Al5As4Sb [I-4m2], biaxially strained by -1% in the (001) plane by GGA-PBEsol (remark: without LO-TO splitting) → top zone-centre optical mode 380 cm⁻¹
Mg-Zn-Sn compound Mg6ZnSn [P4/mmm] by SevenNet-0 (machine-learned potential) → volume per atom 21.6 A^3/atom